First-principles data

Calculations on the (100) surface plane of Rh₃Zr₃Hf₂ (Immm) (8.5 Å film) with DFT (PBEsol) yield a surface energy γ of 2.23 J m-2.
Calculations on neutral La on the Cu site (La_Cu) (site 1 of 2) in GaCu₃La₂ (Fmmm) (36-atom cell) with r2SCAN meta-GGA yield a DOS within ~0.4 eV of EF of 0.756 states/eV per atom.